We ran r2SCAN meta-GGA on Sr6Y2Al4O15 (C2) and found that its principal component of the electric field gradient at the yttrium site is -5.99 ×10²¹ V/m² and its electric field gradient asymmetry η at the yttrium nucleus is 0.07.